Calculated properties

formula; case; functional; remark; result
polar o-HfO2 with 6.25% of the cations replaced by Ca and 3.12% of the O sites left vacant as compensation; on a (111) polar-phase template at +2% epitaxial strain, in its own energetically favored orientation, one Hf30Ca2O62 quasirandom configuration; PBEsol; not checked against measurements; "minimum pseudocubic lattice parameter 5.064 Å; second-longest pseudocubic lattice parameter 5.115 Å; largest pseudocubic lattice parameter 5.274 Å"
clean Si(111)(2×2), adatom–rest-atom model; "Cl atom (in ClH2Si; bonded to Si) of reacted SiH2Cl2 (split into ClH2Si (on Si) and Cl (on Si)), θ = 0.65 nm⁻²"; r²SCAN+rVV10; "the real surface's full reconstruction is left out; other products may be lower"; "chlorine–silicon bond length 2.07 Å; Δz above the uppermost heavy atom of the adsorbate-free surface 2.0 Å"
CF2 on fluorinated α-Al2O3(1-102) with 8.2 nm⁻² terminal F and 8.2 nm⁻² bridging F; associative (non-dissociative) adsorption at 0.82 nm⁻²; RPBE-D3//r²SCAN+rVV10; "not checked against measurements; the surface is metastable, as it has a lower form; a bond of the surface opens"; ΔE_ads (negative means binding) -1.30 eV
gaseous P(SiMe3)Cl2; name: dichloro(trimethylsilyl)phosphine; CCSD(T)//ωB97X-D3(BJ); not checked against measurements; "ionization energy without geometry relaxation 8.80 eV; adiabatic IP 8.21 eV; AEA 1.26 eV; anion vertical detachment energy 3.18 eV"
wurtzite GaN; (Al_Ga–H_i) defect complex, total magnetic moment 1 μB for q = 0 and 0 μB for q = -1; HISS + one-dimensional multiphonon theory with HSE06 coupling; "one charge is never the lowest (negative U); the pair isn't bound at some charges; other routes probably dominate; such values missed their lab check badly, and real capture can be far faster"; direct non-radiative multiphonon capture cross-section for holes at 300 K, defect initially in charge state -1 2.7e-18 cm²
sinoite (N2OSi2); (Al_Si–B_Si) defect complex, charge -1, spin 1/2, about C1 symmetry, nucleus: Al with 1 O at 1.71 Å and 3 N at 1.80 to 1.90 Å, part of the defect, 1.9 Å from the atom with the most spin; HSE06; the isotropic part lacks core polarization; "principal ²⁷Al hyperfine coupling of smallest magnitude -23.6 MHz; principal ²⁷Al hyperfine coupling of second-largest magnitude -24.6 MHz; principal ²⁷Al hyperfine coupling of largest magnitude -25.0 MHz"
CH3N(CH2)CH2CH2N adsorbed on the Al-terminated Ni2Al3(10-11) surface; -; optB88-vdW//rev-vdW-DF2; the same calculation in rev-vdW-DF2 missed its lab check; E_form (ref. CH4(g), NH3(g), H2(g)) 1.41 eV
amorphous SiO2 with a surface OH density of 4.1 nm⁻²; band of the umbrella of CH3 bonded to O (3 modes per cell) at the reacting site before the step O-H* + O-Hf(OMe)3* → (O)2Hf(OMe)2* + MeOH (earlier: Hf(OMe)4 monomer binds at O-H and loses OMe as MeOH), supercell cross-section 1.5 nm²; r²SCAN+rVV10; "such values missed their lab check in r2SCAN+rVV10; one small patch, and a learned potential made the glass"; "intensity-weighted harmonic frequency ΣI_iω_i/ΣI_i 1467 cm^-1; harmonic wavenumber after deuteration (H → D) 1102 cm^-1"
[Ge(C2H3O2)2(OH)4]2− in water; "octahedral, singlet, ligand bound by 2 carboxyl O; ligand, in any protonation state: acetate"; ωB97M-V/SMD//B3LYP-D4 with no outer waters; -; "Ge charge in Knizia's intrinsic atomic orbital scheme 1.64 e; mean intrinsic atomic orbital charge per acetate ligand -0.66 e; IAO group charge averaged over the hydroxide ligands -0.58 e; partial charge on the most positive H atom from intrinsic atomic orbital analysis 0.381 e"
monolayer WSe2 with an adsorbed Nb_3 cluster; lowest total energy among the structures sampled, no cluster-surface reaction; r²SCAN+rVV10; "this method missed its lab check; the intact adatom is only metastable"; "per-atom dissociation energy of the supported cluster into isolated adatoms 1.73 eV; detachment energy of one atom to an isolated adatom 3.20 eV"
thermal ALD of HfSi on Si-terminated HfSi(210) (axes b < c < a) from HfCpCl3, then SiH2Cl2; doses: 10 Pa for 2 s then 100 Pa for 10 s, with 5 s purges; a mean-field microkinetic model on RPBE//rev-vdW-DF2 (worse than guessing on published processes); "this model missed its lab check; the model has no sink for the precursor's carbon, so any that stays limits growth; no growth of HfSi; that may be false, as this functional puts deposition too far uphill"; "net Hf atom uptake per ALD cycle at 400 °C 0.00 atoms/nm²; net Si atom uptake per ALD cycle at 400 °C 0.00 atoms/nm²"
B1 MgO; point defect Co_Mg, charge +1, atom: O with 1 Co at 1.99 Å and 5 Mg at 2.10 to 2.25 Å, 2.0 Å from the defect; HSE06 ΔSCF on r²SCAN geometries; "such values missed their lab check; the ground state's spin is unsure"; ΔE_B(O 1s) relative to the perfect crystal 0.69 eV